compound & system & theory & remark & quadrupole coupling C_Q of ¹⁷O [MHz] \\
\hline
InGaZnO$_{4}$ in the amorphous phase & O atom (bonded to 1 In and 2 Ga; 3.02 Å from the defect) at an O vacancy (charge +2; the missing O was bonded to 2 In and 1 Ga; nearest metals In at 2.3 Å, In at 2.5 Å, Ga at 3.0 Å, In at 3.2 Å and Ga at 3.4 Å) & LAK on r2SCAN geometries & such values missed their lab check; a learned potential made the glass & 5.07 \\